Simulation summary

| Compound | Symmetry | Theory | Formation energy [eV/atom] | observed |
|---|---|---|---|---|
| ZnSeO3 | Pbca, #61 | r²SCAN+rVV10 | -1.23 | ZnSeO3 (α): formation enthalpy -636.8 kJ/mol (single crystal, 298.15 K, solution calorimetry) |